Computed values

1. CuAu-I ordered InGaAs2 (space group P-4m2), Ag on Ga's site, In and Ga in alternate (001) planes (the real alloy is mostly random), charge -2: r2SCAN (remark: such values missed their lab check, which had only other elements; one k-point can split like atoms by about 0.3 eV) initial-state In 3d core-level binding energy shift relative to the pristine crystal for an atom 4.1 Å from the defect center -0.52 eV, initial-state contribution to the In 3d XPS binding-energy shift from the pristine crystal, averaged over 7 atoms 4.2 Å from the defect centre -0.52 eV, initial-state contribution to the Ga 2p XPS binding-energy shift from the pristine crystal, averaged over 4 atoms 4.2 Å from the defect centre -0.59 eV